Relaxed structures from a DFT study of one triplet O2 molecule in borosilicate glass with four B to 15 Si (modelled as Si30B8O72)

They can include metastable forms, forms that only their symmetry keeps from distorting, and reference structures, such as a clean host or a free molecule. Many lattices were held, and may come from another functional. Learned potentials proposed many of the starting structures, and made any amorphous part.

A cell of the film with one added O2 (8 B, 74 O and 30 Si atoms, net moment 2 μB), relaxed in r2SCAN+rVV10:
112
Lattice="11.4489 -0.1005 -0.371 -0.1003 11.3766 -0.0489 -0.3715 -0.049 11.5936" pbc="T T T"
O 6.863 5.487 -0.117
O 10.373 7.178 0.109
Si 2.612 10.591 0.097
Si 4.942 8.871 0.345
O 6.949 1.952 0.377
O 0.907 5.42 0.429
O 4.106 7.523 0.693
Si 10.173 8.671 0.71
O 11.283 3.334 0.826
O 4.029 10.134 0.779
B 0.979 4.15 0.932
O 6.413 8.816 0.991
O 2.174 3.562 1.182
O 9.016 4.649 1.282
Si 7.489 5.168 1.334
O 1.702 11.16 1.308
O 4.571 2.637 1.534
Si 6.185 2.494 1.689
O 8.936 8.642 1.739
Si 10.189 3.771 1.937
O 4.123 5.228 1.856
O 0.044 9.223 1.889
Si 3.51 3.742 2.055
O 6.698 3.981 2.074
O 7.394 6.559 2.135
Si 3.796 6.781 2.084
Si 7.448 8.176 2.073
O 11.03 0.227 2.323
Si 0.659 10.619 2.424
O 2.263 6.997 2.554
O 9.722 2.446 2.735
O 6.47 1.473 2.913
O 10.96 4.755 2.959
O 4.737 7.415 3.23
Si 10.554 1.252 3.471
O 7.005 8.731 3.518
O 3.154 3.588 3.633
B 10.678 5.826 3.743
O -0.042 7.067 3.913
O 1.338 10.344 3.873
Si 1.579 7.007 4.019
Si 5.522 8.496 4.126
O 4.76 9.916 4.135
Si 6.044 1.576 4.468
O 9.583 0.559 4.557
O 0.401 1.902 4.654
O 4.661 0.806 4.804
O 5.885 3.133 4.84
O 1.967 5.664 4.815
O 9.786 5.748 4.779
O 1.994 8.311 4.871
B 1.213 9.443 4.901
Si 2.845 4.334 5.042
B 4.318 10.861 5.007
O 7.179 0.968 5.426
O 5.694 7.884 5.588
Si 8.727 1.097 5.822
O 4.186 4.807 5.812
O 0.334 9.651 5.931
O 2.09 3.31 6.018
Si 1.189 1.983 6.069
Si 5.54 3.999 6.15
O 9.169 2.611 6.237
O 3.696 10.484 6.169
O 2.138 0.726 6.326
Si 10.281 5.819 6.328
O 6.713 5.068 6.406
O 11.057 4.451 6.69
Si 11.131 8.696 6.79
O -0.21 7.2 6.893
O 9.56 9.064 6.942
B 2.847 11.243 6.935
O 6.947 9.758 7.001
O 8.969 0.187 7.127
Si 6.068 8.398 7.054
Si 10.432 3.039 7.19
O 0.158 2.051 7.324
O 9.043 5.837 7.34
O 5.351 3.023 7.429
Si 8.448 10.082 7.545
Si 7.474 5.814 7.609
O 7.029 7.339 7.787
O 4.683 8.436 7.855
O 2.782 11.045 8.292
O 0.486 9.131 8.523
O 9.952 3.065 8.722
O 2.363 4.606 8.803
Si 5.229 2.516 8.96
O 7.138 5.058 8.993
O 3.918 1.619 9.131
O 8.425 10.017 9.145
O 2.599 7.656 9.235
Si 4.199 7.8 9.244
B 3.151 0.52 9.379
O 6.569 1.681 9.363
O 1.583 3.93 9.462
O 4.881 6.363 9.547
Si 1.197 8.296 9.72
B 9.448 3.698 9.829
O 5.084 3.785 9.966
Si 5.879 5.191 10.018
O 0.198 7.074 10.089
O 9.871 4.963 10.156
O 4.713 8.876 10.339
B 8.727 10.515 10.373
O 2.663 0.299 10.634
O 8.527 3.017 10.59
Si 7.538 1.728 10.671
O 8.391 0.368 10.832
Si 10.851 6.077 10.802
O 1.479 9.286 10.976
O 9.497 9.744 11.19

A cell of the film with one added O2 (8 B, 74 O and 30 Si atoms, net moment 2 μB), relaxed in r2SCAN+rVV10:
112
Lattice="11.4489 -0.1005 -0.371 -0.1003 11.3766 -0.0489 -0.3715 -0.049 11.5936" pbc="T T T"
O 6.847 5.476 -0.114
O 10.382 7.171 0.141
Si 2.662 10.571 0.119
O 6.943 1.97 0.362
O 0.916 5.413 0.415
Si 4.977 8.845 0.354
O 4.159 7.482 0.688
Si 10.171 8.665 0.737
O 4.057 10.089 0.823
O 11.279 3.355 0.864
B 0.976 4.153 0.941
O 6.456 8.803 0.983
O 2.167 3.553 1.182
O 8.996 4.637 1.285
Si 7.471 5.16 1.34
O 1.745 11.159 1.317
O 4.559 2.63 1.518
Si 6.173 2.49 1.678
O 8.963 8.611 1.8
O 4.105 5.215 1.899
O 0.053 9.248 1.878
Si 10.173 3.782 1.962
Si 3.498 3.723 2.062
O 6.678 3.975 2.08
O 7.381 6.547 2.147
Si 3.801 6.776 2.087
Si 7.46 8.163 2.095
O 11.071 0.258 2.313
Si 0.684 10.632 2.423
O 2.263 7.033 2.525
O 9.722 2.449 2.757
O 6.451 1.458 2.893
O 10.917 4.781 2.988
O 4.727 7.421 3.24
Si 10.575 1.258 3.475
O 6.995 8.731 3.526
O 3.146 3.539 3.638
B 10.651 5.878 3.738
O -0.032 7.091 3.897
O 1.349 10.349 3.877
Si 1.588 7.018 3.997
Si 5.511 8.502 4.135
O 4.754 9.924 4.145
O 9.611 0.532 4.548
Si 6.047 1.562 4.454
O 0.41 1.917 4.669
O 4.655 0.816 4.812
O 5.925 3.121 4.834
O 1.992 5.664 4.764
O 9.741 5.851 4.762
O 2.004 8.31 4.868
B 1.23 9.447 4.905
Si 2.853 4.33 5.028
B 4.303 10.871 5.011
O 7.188 0.922 5.385
O 5.683 7.891 5.597
Si 8.729 1.078 5.793
O 4.207 4.799 5.776
O 0.363 9.664 5.944
O 2.088 3.343 6.035
Si 1.187 2.015 6.09
Si 5.559 3.995 6.133
O 9.15 2.607 6.178
O 3.664 10.494 6.164
Si 10.258 5.864 6.306
O 2.131 0.761 6.374
O 6.724 5.07 6.407
O 11.019 4.473 6.608
O -0.202 7.217 6.894
O 9.577 9.084 6.946
O 6.956 9.76 7.001
B 2.835 11.252 6.952
O 8.966 0.199 7.121
Si 10.391 3.074 7.137
Si 6.064 8.408 7.06
Si -0.301 8.813 7.169
O 0.137 2.097 7.33
O 9.041 5.873 7.343
O 5.359 3.02 7.412
Si 8.455 10.092 7.547
Si 7.473 5.823 7.613
O 7.012 7.342 7.798
O 4.68 8.46 7.864
O 2.785 11.029 8.307
O 0.5 9.138 8.534
O 9.881 3.14 8.655
Si 5.239 2.518 8.943
O 7.145 5.062 8.999
O 3.94 1.603 9.11
O 8.427 10.023 9.145
O 2.603 7.648 9.243
Si 4.202 7.806 9.247
O 6.585 1.695 9.349
B 3.193 0.498 9.388
O 4.886 6.367 9.537
Si 1.206 8.301 9.73
B 9.426 3.726 9.808
O 5.075 3.789 9.942
O -0.214 0.468 9.964
Si 5.876 5.191 10.014
O 0.191 7.095 10.105
O 9.866 4.976 10.164
O 4.721 8.875 10.348
B 8.704 10.506 10.384
O 8.55 3.007 10.587
O 2.764 0.27 10.662
Si 7.542 1.733 10.666
O 8.37 0.36 10.844
O -0.061 1.385 10.762
Si 10.852 6.084 10.811
O 1.508 9.288 10.985
O 9.438 9.718 11.217

A cell of the film with one added O2 (8 B, 74 O and 30 Si atoms, net moment 2 μB), relaxed in r2SCAN+rVV10:
112
Lattice="11.4489 -0.1005 -0.371 -0.1003 11.3766 -0.0489 -0.3715 -0.049 11.5936" pbc="T T T"
O 6.813 5.476 -0.073
O 10.267 7.141 0.1
Si 2.71 10.544 0.191
Si 5.036 8.832 0.334
O 7.037 1.997 0.391
O 0.841 5.417 0.488
O 4.216 7.474 0.68
Si 10.176 8.633 0.73
O 4.153 10.097 0.824
O 6.523 8.755 0.943
O 2.208 3.614 1.139
B 1 4.245 1.151
O 9.009 4.547 1.199
Si 7.505 5.141 1.345
O 4.616 2.656 1.386
O 1.821 11.075 1.44
Si 6.208 2.495 1.675
O 8.997 8.65 1.828
O -0.005 3.66 1.851
O 4.137 5.211 1.928
O 0.1 9.125 1.856
Si 3.555 3.701 2.007
O 6.717 3.971 2.13
Si 3.826 6.774 2.073
Si 7.503 8.152 2.095
Si 10.004 3.726 2.173
O 7.49 6.53 2.161
O 11.054 0.097 2.299
O 2.272 7.045 2.431
Si 0.701 10.501 2.463
O 9.608 2.228 2.639
O 6.382 1.449 2.893
O 4.721 7.416 3.247
Si 10.521 1.123 3.419
O -0.128 6.566 3.398
O 6.987 8.73 3.504
O 3.266 3.397 3.578
O 10.022 4.563 3.558
B 10.392 5.834 3.82
Si 1.429 6.8 3.785
O 1.269 10.2 3.956
Si 5.519 8.485 4.141
O 4.733 9.889 4.189
O 9.606 0.408 4.545
Si 6.021 1.515 4.466
O 1.965 5.48 4.534
O 0.348 1.854 4.584
O 4.624 0.783 4.845
O 1.569 8.018 4.824
O 5.957 3.061 4.906
Si 2.875 4.213 4.93
O 9.877 6.433 4.933
B 1.061 9.277 4.952
B 4.269 10.839 5.048
O 7.17 0.807 5.336
O 5.725 7.857 5.593
O 4.178 4.731 5.741
Si 8.705 0.994 5.76
O 2.076 3.249 5.927
Si 1.127 1.957 6.007
O 9.088 2.546 6.087
O 0.365 9.594 6.088
Si 5.533 3.956 6.17
O 3.61 10.462 6.187
O 2.036 0.692 6.35
O 10.918 4.488 6.449
Si 10.282 5.972 6.435
O 6.686 5.044 6.462
Si 10.322 3.083 7.014
O 6.943 9.725 7.034
B 2.766 11.229 6.957
O 8.944 0.16 7.119
Si 6.057 8.37 7.07
O 9.573 9.041 7.051
O 0.078 2.116 7.234
O -0.118 7.196 7.286
O 9.022 5.853 7.414
Si -0.289 8.812 7.362
O 5.307 3.007 7.465
Si 8.435 10.067 7.59
Si 7.451 5.795 7.662
O 6.988 7.314 7.839
O 4.651 8.406 7.84
O 2.733 11.056 8.319
O 9.825 3.169 8.535
O 2.328 4.657 8.68
O 0.476 9.243 8.721
Si 5.238 2.495 8.999
O 7.125 5.037 9.05
O 3.965 1.554 9.202
Si 4.191 7.788 9.247
O 8.389 10.029 9.188
O 1.502 4.035 9.337
O 2.589 7.672 9.26
B 3.163 0.479 9.428
O 6.612 1.704 9.382
O 4.854 6.34 9.556
B 9.453 3.713 9.732
Si 1.216 8.31 9.83
O 5.062 3.766 9.998
O 9.914 4.947 10.106
Si 5.847 5.175 10.053
O 0.214 7.098 10.193
O 4.751 8.862 10.325
B 8.727 10.501 10.415
O 8.65 2.963 10.554
O 2.703 0.234 10.695
Si 7.601 1.732 10.677
Si 10.819 6.068 10.834
O 8.417 0.356 10.882
O 1.573 9.226 11.116
O 9.495 9.714 11.219

A cell of the film with one added O2 (8 B, 74 O and 30 Si atoms, net moment 2 μB), relaxed in r2SCAN+rVV10:
112
Lattice="11.4489 -0.1005 -0.371 -0.1003 11.3766 -0.0489 -0.3715 -0.049 11.5936" pbc="T T T"
O 6.894 5.406 -0.111
O 10.359 7.142 -0.004
Si 2.532 10.593 -0.029
Si 4.861 8.922 0.28
O 7.034 1.951 0.436
O 0.954 5.447 0.36
Si 10.164 8.635 0.585
O 3.99 10.238 0.629
O 3.948 7.651 0.697
O 11.363 3.351 0.782
B 1.049 4.196 0.906
O 6.313 8.816 0.96
O 2.252 3.653 1.202
O 1.546 11.061 1.154
O 9.095 4.676 1.259
Si 7.554 5.158 1.335
O 4.662 2.748 1.503
O 8.86 8.681 1.518
Si 6.256 2.514 1.733
O 4.261 5.333 1.709
Si 10.256 3.762 1.892
O -0.019 9.124 1.871
Si 3.622 3.877 2.011
Si 7.418 8.189 1.975
O 6.825 3.974 2.147
O 7.418 6.574 2.082
Si 3.808 6.832 2.069
O 10.994 0.176 2.284
Si 0.588 10.543 2.347
O 2.295 6.858 2.636
O 3.58 0.576 2.746
O 9.754 2.427 2.655
O 11.042 4.705 2.941
O 6.439 1.472 2.961
O 2.671 1.302 3.126
O 4.758 7.487 3.194
Si 10.563 1.234 3.418
O 7.065 8.744 3.445
O 3.316 3.849 3.602
B 10.736 5.738 3.766
O 1.311 10.273 3.773
O -0.022 7.008 3.96
Si 1.598 6.963 4.09
Si 5.608 8.5 4.11
O 4.896 9.938 4.217
O 9.605 0.559 4.524
Si 6.094 1.601 4.536
O 0.395 1.902 4.61
O 9.862 5.588 4.808
B 1.183 9.416 4.832
O 5.865 3.16 4.854
O 2.007 8.314 4.867
O 4.789 0.787 5.026
O 1.967 5.67 4.975
Si 2.923 4.379 5.077
B 4.431 10.833 5.125
O 7.275 1.07 5.47
O 5.815 7.815 5.538
Si 8.825 1.109 5.829
O 0.264 9.62 5.828
O 2.213 3.21 5.911
O 4.221 4.83 5.931
Si 1.253 1.929 5.985
O 2.146 0.614 6.167
Si 5.577 3.996 6.196
O 3.733 10.412 6.223
O 9.321 2.595 6.27
O 6.777 5.04 6.422
Si 10.352 5.743 6.354
Si 11.126 8.665 6.72
O -0.198 7.169 6.848
O 9.563 9.015 6.942
B 2.829 11.196 6.888
Si 6.139 8.335 7.018
O 6.968 9.731 6.954
O 9.044 0.149 7.1
Si 10.584 2.99 7.232
O -0.261 4.528 7.154
O 0.308 2.016 7.307
O 9.112 5.751 7.365
O 5.427 2.984 7.451
Si 8.463 10.061 7.516
Si 7.542 5.775 7.627
O 7.125 7.315 7.775
O 4.742 8.329 7.801
O 2.685 11.083 8.242
O 0.541 9.103 8.412
O 10.113 2.945 8.769
Si 5.258 2.471 8.975
O 7.167 5.031 9.006
O 3.94 1.578 9.109
O 2.617 7.57 9.134
O 8.376 10.044 9.113
Si 4.216 7.737 9.194
B 3.08 0.546 9.325
O 6.582 1.633 9.42
O 4.91 6.324 9.57
Si 1.221 8.241 9.604
B 9.538 3.615 9.822
O 5.095 3.748 9.963
Si 5.904 5.144 10.025
O 0.194 7.045 9.979
O 9.92 4.901 10.105
O 4.67 8.848 10.277
B 8.769 10.507 10.328
O 2.51 0.359 10.552
O 8.588 2.963 10.57
Si 7.581 1.694 10.705
Si 10.875 6.051 10.715
O 1.507 9.24 10.846
O 8.427 0.326 10.868
O 9.624 9.727 11.052

A cell of the film with one added O2 (8 B, 74 O and 30 Si atoms, net moment 2 μB), relaxed in r2SCAN+rVV10:
112
Lattice="11.4489 -0.1005 -0.371 -0.1003 11.3766 -0.0489 -0.3715 -0.049 11.5936" pbc="T T T"
O 9.705 9.816 -0.339
O 6.739 5.509 -0.113
O 10.405 7.215 0.108
Si 2.616 10.537 0.103
O 6.837 1.966 0.332
Si 4.874 8.765 0.293
O 0.862 5.376 0.375
O 3.987 7.445 0.629
Si 10.102 8.678 0.732
O 11.128 3.359 0.8
O 4.022 10.048 0.792
B 0.857 4.13 0.936
O 6.359 8.587 0.875
O 2.007 3.508 1.277
O 8.835 4.542 1.278
Si 7.336 5.12 1.337
O 1.717 11.116 1.314
O 4.407 2.612 1.452
O 7.41 10.931 1.492
Si 6.017 2.474 1.631
O 8.872 8.486 1.747
Si 10.076 3.791 1.949
O 3.953 5.205 1.889
O -0.076 9.315 1.933
O 6.492 3.959 2.047
Si 7.363 8.069 2.044
Si 3.383 3.701 2.076
Si 3.664 6.771 2.054
O 7.287 6.464 2.212
O 8.345 11.286 2.193
O 11.162 0.374 2.38
O 2.139 7.047 2.524
Si 0.664 10.653 2.452
O 6.275 1.48 2.874
O 9.73 2.5 2.857
O 10.832 4.89 2.856
O 4.615 7.436 3.18
O 6.888 8.738 3.426
Si 10.645 1.343 3.554
O 3.125 3.511 3.672
B 10.596 5.885 3.744
O 1.354 10.323 3.883
Si 1.521 7.018 4.021
O -0.099 7.12 3.982
Si 5.422 8.505 4.074
O 4.682 9.935 4.12
Si 6.027 1.581 4.461
O 9.747 0.586 4.664
O 0.467 2.057 4.724
O 1.926 5.638 4.745
O 9.741 5.741 4.802
O 4.688 0.797 4.92
O 5.89 3.131 4.854
O 1.985 8.289 4.898
B 1.225 9.437 4.923
Si 2.845 4.349 5.039
B 4.272 10.857 5.032
O 7.266 0.982 5.284
O 5.652 7.896 5.532
O 4.209 4.883 5.725
Si 8.763 1.124 5.833
O 0.353 9.671 5.953
O 2.157 3.386 6.128
Si 5.519 4.03 6.129
Si 1.231 2.072 6.156
O 3.598 10.452 6.155
O 9.174 2.637 6.285
Si 10.247 5.843 6.348
O 2.147 0.788 6.387
O 6.716 5.064 6.407
O 11.046 4.491 6.72
Si 11.086 8.732 6.785
O -0.259 7.235 6.897
O 9.514 9.115 6.881
Si 6.023 8.404 7.002
O 6.895 9.774 6.975
B 2.809 11.238 6.956
O 8.889 0.224 7.162
Si 10.432 3.08 7.237
O 0.181 2.113 7.395
O 5.247 3.076 7.41
O 9.017 5.852 7.375
Si 8.395 10.096 7.53
Si 7.443 5.829 7.616
O 6.988 7.356 7.744
O 4.634 8.437 7.797
O 2.764 11.005 8.31
O 0.391 9.164 8.549
O 9.962 3.111 8.77
Si 5.12 2.545 8.931
O 7.073 5.094 9.003
O 3.809 1.644 9.103
O 2.519 7.659 9.137
O 8.404 9.971 9.13
Si 4.119 7.798 9.17
O 6.455 1.695 9.318
B 3.116 0.501 9.385
O 4.798 6.363 9.49
Si 1.14 8.291 9.694
B 9.372 3.732 9.842
O 4.998 3.804 9.949
Si 5.794 5.209 10.004
O 0.158 7.052 10.052
O 9.757 5.004 10.194
O 4.606 8.857 10.291
B 8.636 10.516 10.356
O 8.409 3.041 10.537
Si 7.431 1.748 10.62
O 2.689 0.255 10.656
O 8.3 0.394 10.737
Si 10.811 6.082 10.784
O 1.458 9.251 10.969
